Calculated properties

non-crystalline Se$_{49}$Sb$_{34}$Ge$_{17}$
functional: r2SCAN+rVV10
remark: a learned potential made the glass; this method failed its lab check; its conductivities tend to be low
κ$_{AF}$ at 300 K: 0.160 W/(m·K)
thermal diffusivity coefficient at 300 K: 0.119 mm²/s

non-crystalline SnO$_2$-WO$_3$-Ga$_2$O$_3$ (molar ratio 82.3:13.5:4.2)
functional: r2SCAN+rVV10
remark: a learned potential made the glass; this method failed its lab check; its conductivities tend to be low
κ$_{AF}$ at 300 K: 0.720 W/(m·K)
thermal diffusivity coefficient at 300 K: 0.307 mm²/s

non-crystalline Ge$_{38}$Te$_{32}$Ga$_{30}$
functional: r2SCAN+rVV10
remark: a learned potential made the glass; this method failed its lab check; its conductivities tend to be low
κ$_{AF}$ at 300 K: 0.225 W/(m·K)
thermal diffusivity coefficient at 300 K: 0.156 mm²/s

non-crystalline H$_8$N$_8$Si$_{84}$ (density 2.337 g/cm³)
functional: r2SCAN+rVV10
remark: a learned potential made the glass; this method failed its lab check; its conductivities tend to be low
κ$_{AF}$ at 300 K: 0.724 W/(m·K)
thermal diffusivity coefficient at 300 K: 0.413 mm²/s

amorphous Zr50Ti36Bi14 oxide
functional: r2SCAN+rVV10
remark: a learned potential made the glass; this method failed its lab check; its conductivities tend to be low
κ$_{AF}$ at 300 K: 0.950 W/(m·K)
thermal diffusivity coefficient at 300 K: 0.379 mm²/s

non-crystalline La$_2$O$_3$-Y$_2$O$_3$-BaO (molar ratio 67:16.5:16.5)
functional: r2SCAN+rVV10
remark: a learned potential made the glass; this method failed its lab check; its conductivities tend to be low
κ$_{AF}$ at 300 K: 0.699 W/(m·K)
thermal diffusivity coefficient at 300 K: 0.343 mm²/s

non-crystalline Ta$_2$O$_5$-SiO$_2$ (molar ratio 44.9:55.1)
functional: r2SCAN+rVV10
remark: a learned potential made the glass; this method failed its lab check; its conductivities tend to be low
κ$_{AF}$ at 300 K: 0.638 W/(m·K)
thermal diffusivity coefficient at 300 K: 0.322 mm²/s

non-crystalline Hf$_{0.52}$Si$_{0.48}$O$_{0.8}$N$_{0.8}$
functional: r2SCAN+rVV10
remark: a learned potential made the glass; this method failed its lab check; its conductivities tend to be low
κ$_{AF}$ at 300 K: 0.723 W/(m·K)
thermal diffusivity coefficient at 300 K: 0.318 mm²/s

amorphous Ge35S65
functional: r2SCAN+rVV10
remark: a learned potential made the glass; this method failed its lab check; its conductivities tend to be low
κ$_{AF}$ at 300 K: 0.232 W/(m·K)
thermal diffusivity coefficient at 300 K: 0.176 mm²/s

non-crystalline B$_{40}$C$_{26}$H$_5$N$_{29}$ (density 2.965 g/cm³)
functional: r2SCAN+rVV10
remark: a learned potential made the glass; the glass is under strong stress; this method failed its lab check; its conductivities tend to be low
κ$_{AF}$ at 300 K: 1.98 W/(m·K)
thermal diffusivity coefficient at 300 K: 0.837 mm²/s

non-crystalline ZnO-SnO$_2$-In$_2$O$_3$-Ga$_2$O$_3$ (molar ratio 38:35.4:15.2:11.4)
functional: r2SCAN+rVV10
remark: a learned potential made the glass; this method failed its lab check; its conductivities tend to be low
κ$_{AF}$ at 300 K: 0.824 W/(m·K)
thermal diffusivity coefficient at 300 K: 0.316 mm²/s

amorphous Hf69Si31 oxide
functional: r2SCAN+rVV10
remark: a learned potential made the glass; this method failed its lab check; its conductivities tend to be low
κ$_{AF}$ at 300 K: 0.670 W/(m·K)
thermal diffusivity coefficient at 300 K: 0.293 mm²/s

non-crystalline HfO$_2$-TiO$_2$-ZnO (molar ratio 67:27:6)
functional: r2SCAN+rVV10
remark: a learned potential made the glass; this method failed its lab check; its conductivities tend to be low
κ$_{AF}$ at 300 K: 0.843 W/(m·K)
thermal diffusivity coefficient at 300 K: 0.329 mm²/s

non-crystalline SiO$_2$-B$_2$O$_3$-Al$_2$O$_3$ (molar ratio 71:14.8:14.2)
functional: r2SCAN+rVV10
remark: a learned potential made the glass; the cells have voids; this method failed its lab check; its conductivities tend to be low
κ$_{AF}$ at 300 K: 0.820 W/(m·K)
thermal diffusivity coefficient at 300 K: 0.481 mm²/s

non-crystalline Al$_2$O$_3$-SiO$_2$-HfO$_2$ (molar ratio 32.5:37.1:30.5)
functional: r2SCAN+rVV10
remark: a learned potential made the glass; this method failed its lab check; its conductivities tend to be low
κ$_{AF}$ at 300 K: 0.869 W/(m·K)
thermal diffusivity coefficient at 300 K: 0.390 mm²/s

non-crystalline Si$_{0.67}$La$_{0.19}$Al$_{0.14}$O$_{0.56}$N$_{0.85}$
functional: r2SCAN+rVV10
remark: a learned potential made the glass; this method failed its lab check; its conductivities tend to be low
κ$_{AF}$ at 300 K: 0.940 W/(m·K)
thermal diffusivity coefficient at 300 K: 0.463 mm²/s

non-crystalline Te$_{74}$As$_{21}$Ge$_5$
functional: r2SCAN+rVV10
remark: a learned potential made the glass; this method failed its lab check; its conductivities tend to be low
κ$_{AF}$ at 300 K: 0.128 W/(m·K)
thermal diffusivity coefficient at 300 K: 0.110 mm²/s

non-crystalline ZrO$_2$-BaO-HfO$_2$ (molar ratio 52:33:15)
functional: r2SCAN+rVV10
remark: a learned potential made the glass; this method failed its lab check; its conductivities tend to be low
κ$_{AF}$ at 300 K: 0.661 W/(m·K)
thermal diffusivity coefficient at 300 K: 0.312 mm²/s

non-crystalline SiO$_2$-Y$_2$O$_3$-GeO$_2$ (molar ratio 80:8.1:11.9)
functional: r2SCAN+rVV10
remark: a learned potential made the glass; this method failed its lab check; its conductivities tend to be low
κ$_{AF}$ at 300 K: 0.758 W/(m·K)
thermal diffusivity coefficient at 300 K: 0.420 mm²/s